Computed values

Crystal	Space group	Theory	Remark	Result
MgMoO4	C2/c	rVV10	-	Voigt–Reuss–Hill shear modulus 40.70 GPa; VRH Young's modulus 99.32 GPa; VRH Poisson's ratio 0.220
BaHBr2	Pm, #6	PET-OMAD-S+D3(BJ) (machine-learned potential)	-	Voigt–Reuss–Hill shear modulus 7.22 GPa; VRH Young's modulus 19.57 GPa; VRH Poisson's ratio 0.355; aggregate compressional wave velocity V_P 2.671 km s⁻¹; S-wave velocity of the polycrystalline material 1.268 km s⁻¹; Θ_D (elastic) 140.6 K
Mg2CdZn5O8	Pm, #6	SevenNet-l3i5 (machine-learned potential)	-	Voigt–Reuss–Hill shear modulus 36.29 GPa; VRH Young's modulus 99.03 GPa; max. Γ phonon freq. (computed cell) 575.7 cm-1; enthalpy of mixing ΔH_mix from the Pm end members Mg3Zn5O8 and Cd3Zn5O8 1.437 meV/atom; VRH Poisson's ratio 0.365; aggregate compressional wave velocity V_P 5.859 km s⁻¹
Ti3NiAl6	Amm2, #38	MACE-MPA-0 (machine-learned potential)	-	Voigt–Reuss–Hill shear modulus 47.13 GPa; VRH Young's modulus 125.3 GPa; max. Γ phonon freq. (computed cell) 333.3 cm-1; VRH Poisson's ratio 0.329; aggregate compressional wave velocity V_P 6.837 km s⁻¹; S-wave velocity of the polycrystalline material 3.451 km s⁻¹
Ta6Nb6PdPt3	R3, #146	MACE-MPA-0 (machine-learned potential)	-	Voigt–Reuss–Hill shear modulus 84.44 GPa; VRH Young's modulus 224.6 GPa; max. Γ phonon freq. (computed cell) 174.0 cm-1; enthalpy of mixing ΔH_mix from the R32 end members Ta3Nb3Pt2 and Ta3Nb3Pd2 -0.820 meV/atom; VRH Poisson's ratio 0.330; aggregate compressional wave velocity V_P 4.877 km s⁻¹
Bi2Te2O7	C2/m, #12	MACE-MPA-0+D3(BJ) (machine-learned potential)	-	Voigt–Reuss–Hill shear modulus 26.02 GPa; VRH Young's modulus 66.19 GPa; VRH Poisson's ratio 0.272; aggregate compressional wave velocity V_P 3.349 km s⁻¹; S-wave velocity of the polycrystalline material 1.875 km s⁻¹; Θ_D (elastic) 246.5 K
Au8Ga2Sb	C2/m	PET-OMAD-S (machine-learned potential)	-	Voigt–Reuss–Hill shear modulus 12.74 GPa; VRH Young's modulus 36.88 GPa; VRH Poisson's ratio 0.448; aggregate compressional wave velocity V_P 2.919 km s⁻¹; S-wave velocity of the polycrystalline material 0.900 km s⁻¹; Θ_D (elastic) 117.3 K
MnFe2Co2	P3m1, #156	MEAM (force field)	-	Voigt–Reuss–Hill shear modulus 58.62 GPa; VRH Young's modulus 158.9 GPa; second-order elastic constant C11 264.6 GPa; second-order elastic constant C12 147.5 GPa; second-order elastic constant C13 130.1 GPa; second-order elastic constant C33 308.2 GPa
CsCaMnCl6	C2, #5	DFT-PBEsol	-	Voigt–Reuss–Hill shear modulus 4.97 GPa; VRH Young's modulus 13.36 GPa; maximum site-projected spin moment 3.561 μ_B; VRH Poisson's ratio 0.343; aggregate compressional wave velocity V_P 2.874 km s⁻¹; S-wave velocity of the polycrystalline material 1.405 km s⁻¹
Li2TlAsSe3S	Cm, #8	SevenNet-0 (machine-learned potential)	doubtful: it relaxed to a cell whose proportions differ from the given one's by over 8%	Voigt–Reuss–Hill shear modulus 5.55 GPa; VRH Young's modulus 15.14 GPa; max. Γ phonon freq. (computed cell) 312.8 cm-1; enthalpy of mixing ΔH_mix from the I-42m end members Li2TlAsS4 and Li2TlAsSe4 1.264 meV/atom; VRH Poisson's ratio 0.363; aggregate compressional wave velocity V_P 2.354 km s⁻¹
Ga5PAs4	I-4m2, #119	SevenNet-l3i5 (machine-learned potential)	-	Voigt–Reuss–Hill shear modulus 31.82 GPa; VRH Young's modulus 81.81 GPa; second-order elastic constant C11 111.2 GPa; second-order elastic constant C12 30.37 GPa; second-order elastic constant C13 48.52 GPa; second-order elastic constant C33 94.77 GPa
Al5P2AsSb2	Imm2, #44	PET-OMAD-S (machine-learned potential)	-	Voigt–Reuss–Hill shear modulus 34.91 GPa; VRH Young's modulus 88.74 GPa; VRH Poisson's ratio 0.271; empirical Vickers hardness estimate 5.272 GPa; aggregate compressional wave velocity V_P 5.588 km s⁻¹; S-wave velocity of the polycrystalline material 3.132 km s⁻¹
Ag3TeSe4	Pmn21	MACE-MPA-0 (machine-learned potential)	-	Voigt–Reuss–Hill shear modulus 5.56 GPa; VRH Young's modulus 15.68 GPa; VRH Poisson's ratio 0.410; aggregate compressional wave velocity V_P 2.576 km s⁻¹; S-wave velocity of the polycrystalline material 1.005 km s⁻¹; Θ_D (elastic) 110.5 K
Ba3Si2GeO9	R-3m, #166	SevenNet-0 (machine-learned potential)	-	Voigt–Reuss–Hill shear modulus 65.27 GPa; VRH Young's modulus 165.2 GPa; second-order elastic constant C11 206.2 GPa; second-order elastic constant C12 85.03 GPa; second-order elastic constant C13 40.87 GPa; second-order elastic constant C33 315.1 GPa
K2AlF6	P-3m1	DFT-PBEsol	-	Voigt–Reuss–Hill shear modulus 11.97 GPa; VRH Young's modulus 31.60 GPa; second-order elastic constant C11 51.66 GPa; second-order elastic constant C12 23.83 GPa; second-order elastic constant C13 19.50 GPa; second-order elastic constant C33 38.56 GPa
Mg4ZnNi3O8	P-6m2, #187	rigid-ion Morse (force field)	-	Voigt–Reuss–Hill shear modulus 44.06 GPa; VRH Young's modulus 120.1 GPa; max. Γ phonon freq. (computed cell) 648.9 cm-1; VRH Poisson's ratio 0.363; aggregate compressional wave velocity V_P 6.855 km s⁻¹; S-wave velocity of the polycrystalline material 3.177 km s⁻¹
La3Ir3Ga2	Cmcm, #63	PET-OMat-S (machine-learned potential)	-	Voigt–Reuss–Hill shear modulus 20.47 GPa; VRH Young's modulus 56.73 GPa; VRH Poisson's ratio 0.386; aggregate compressional wave velocity V_P 3.256 km s⁻¹; S-wave velocity of the polycrystalline material 1.403 km s⁻¹; Θ_D (elastic) 166.9 K
Cd5SSe3Te	R3m, #160	PET-MAD-S 1.6 (machine-learned potential)	-	Voigt–Reuss–Hill shear modulus 15.38 GPa; VRH Young's modulus 41.59 GPa; second-order elastic constant C11 71.40 GPa; second-order elastic constant C12 35.94 GPa; second-order elastic constant C13 32.45 GPa; second-order elastic constant C33 77.47 GPa
Fe5Co2Pt2Ni	P4mm, #99	MACE-MPA-0 (machine-learned potential)	-	Voigt–Reuss–Hill shear modulus 74.80 GPa; VRH Young's modulus 198.9 GPa; second-order elastic constant C11 295.9 GPa; second-order elastic constant C12 103.9 GPa; second-order elastic constant C13 179.4 GPa; second-order elastic constant C33 232.8 GPa
MgGa5O8	F-43m	SevenNet-0 (machine-learned potential)	-	Voigt–Reuss–Hill shear modulus 56.04 GPa; VRH Young's modulus 150.0 GPa; second-order elastic constant C11 205.3 GPa; second-order elastic constant C12 129.9 GPa; second-order elastic constant C44 73.08 GPa; VRH Poisson's ratio 0.339
K3Ba6Bi2SbO3	C2/m, #12	SevenNet-l3i5 (machine-learned potential)	-	Voigt–Reuss–Hill shear modulus 15.90 GPa; VRH Young's modulus 41.56 GPa; max. Γ phonon freq. (computed cell) 241.3 cm-1; enthalpy of mixing ΔH_mix from the P4/mmm end members KBa2BiO and KBa2SbO 0.184 meV/atom; VRH Poisson's ratio 0.307; aggregate compressional wave velocity V_P 3.287 km s⁻¹
Cu4MnNiGe2S8	Amm2	MACE-MPA-0 (machine-learned potential)	-	Voigt–Reuss–Hill shear modulus 26.75 GPa; VRH Young's modulus 71.55 GPa; max. Γ phonon freq. (computed cell) 331.1 cm-1; enthalpy of mixing ΔH_mix from the I-42m end members Cu2MnGeS4 and Cu2NiGeS4 3.600 meV/atom; VRH Poisson's ratio 0.338; aggregate compressional wave velocity V_P 5.043 km s⁻¹
Fr4K2ICl5	P-3m1, #164	DFT-PBEsol	-	Voigt–Reuss–Hill shear modulus 6.45 GPa; VRH Young's modulus 16.84 GPa; second-order elastic constant C11 21.86 GPa; second-order elastic constant C12 8.50 GPa; second-order elastic constant C13 12.03 GPa; second-order elastic constant C33 20.23 GPa
TiTaW2Mo4	R-3m, #166	PET-OMat-S (machine-learned potential)	-	Voigt–Reuss–Hill shear modulus 83.67 GPa; VRH Young's modulus 224.6 GPa; second-order elastic constant C11 346.3 GPa; second-order elastic constant C12 179.1 GPa; second-order elastic constant C13 186.5 GPa; second-order elastic constant C33 340.7 GPa